Computed values

Zn3S2Te [P63mc] | GAM | electron effective mass 0.17 mₑ
monoclinic Sr₂AuAsO₆ [C2/m, #12], +1.5% isotropic strain within the (010) plane | HSE | electron effective mass 2.69 mₑ
monoclinic C₂H₈IN [C2/m, #12] | N12 | electron effective mass 0.79 mₑ
orthorhombic Mo₂VReS₈ [Imm2, #44] | optB88-vdW | electron effective mass 0.74 mₑ
tetragonal Ag₂MgSiO₄ [I4̄, #82], pressure: 8 GPa | TASK | electron effective mass 0.43 mₑ
MnTiF6 [P-1] | BLYP (remark: doubtful) | electron effective mass 2.87 mₑ
orthorhombic In₄AlP₄Sb [Imm2, #44] | r²SCAN | electron effective mass 0.09 mₑ
C10H2F4O2S [P-1] | r2SCAN+rVV10 | electron effective mass 1.05 mₑ
rhombohedral ScHI₂ [R3m, #160] | rVV10 | electron effective mass 1.05 mₑ
TaRuFeAl [F-43m] | HISS | electron effective mass 0.25 mₑ
tetragonal AuAlSiO₄ [I4̄, #82] | GGA-PBEsol | electron effective mass 0.44 mₑ
MgGa2Se2S2 [C2] | DFT-LDA | electron effective mass 0.16 mₑ
triclinic TiSOCl₆ [P1̄, #2] | rev-vdW-DF2 | electron effective mass 2.66 mₑ
rhombohedral GaAlSb₂ [R3m, #160] | optB88-vdW | electron effective mass 0.03 mₑ
tetragonal LiInGeSe₄ [I4̄, #82] | MS2 | electron effective mass 0.23 mₑ
orthorhombic C₃O₂ [Cmce, #64] | r2SCAN+D3(BJ) | electron effective mass 1.52 mₑ
triclinic C₆H₁₆B₂Cl₄N₂ [P1̄, #2], +3% isotropic strain within the (001) plane | r2SCAN+D3(BJ)-ATM | electron effective mass 1.12 mₑ
C14H6Br2O2 [P-1], at 2 GPa | HSE06+D3(BJ) (remark: doubtful) | electron effective mass 2.86 mₑ
triclinic Na₂H₁₆SO₁₂ [P1̄, #2], +1.5% isotropic strain within the (001) plane | r2SCAN+D3(BJ) | electron effective mass 0.52 mₑ
trigonal BeZn₂Se₂Te [P3m1, #156] | GGA-PBEsol | electron effective mass 0.12 mₑ
triclinic Ag₃AuHg₂O₈ [P1̄, #2], uniaxially strained by +2% along [100], zero transverse strain | r²SCAN | electron effective mass 2.75 mₑ
hexagonal WO3 [P6/mmm] | GGA-PBEsol | electron effective mass 0.25 mₑ [measured: WO3 (P21/c): electron mass 0.9 m_e (298 K, approximate value)]
CH3N3O2Se [P-1] | HSE06+D3 (remark: doubtful) | electron effective mass 3.25 mₑ
tetragonal CSe₂ [P4₂/mnm, #136], pressure: 1 GPa | DFT-LDA (remark: doubtful) | electron effective mass 0.82 mₑ
cubic VGaF₃ [Pm3̄m, #221] | r2SCAN+rVV10 | electron effective mass 0.49 mₑ
wurtzite MgTe [P63mc], +5.4% shear strain between [1-100] and [11-20] | TASK | electron effective mass 0.39 mₑ
orthorhombic Ca₂Hf₂S₃O₃ [Fmm2, #42], lattice fixed to that of Ca₂Ti₂S₃O₃ | GAM | electron effective mass 0.57 mₑ
monoclinic SrAg₂GeS₃Se [P2, #3] | PBEsol+D3 | electron effective mass 0.22 mₑ
tetragonal LaKF₄ [P4/mmm, #123] | HSE | electron effective mass 0.64 mₑ
orthorhombic ZnGaF₅ [Immm, #71], uniaxial [100] strain of -1.5% | r²SCAN | electron effective mass 0.45 mₑ
Li2MgCdSb2 [P-4m2] | HSE (remark: doubtful) | electron effective mass 0.29 mₑ
monoclinic Sn₂HfF₈ [C2/m, #12] | DFT-LDA (remark: doubtful) | electron effective mass 0.98 mₑ